Task: estimate the transition-state theory on r²SCAN+rVV10 result for the reaction [C6H17N2Si]* + Mo(C6H6)2 → [C6H17N2Si]Mo(C6H6)* + C6H6 at a full inhibitor layer of bis(dimethylamino)dimethylsilane (bound by SiMe2(NMe2)2 → SiC6H17N2* + ½ H2; 2.0 per nm²) on bare Mo(110) surface (1.54 nm² surface unit cell, gas-phase pressure of 10 Pa) (remark: not checked against measurements; a spectator ligand has slipped on or left its metal; from a constrained structure, not a true saddle; with estimated vibrations).
Answer: lg(A/s⁻¹) for the forward reaction of the adsorbed reactant, T = 250 °C 11.8 and lg(k/s⁻¹) for the reaction starting from the adsorbed state, 250 °C -11.0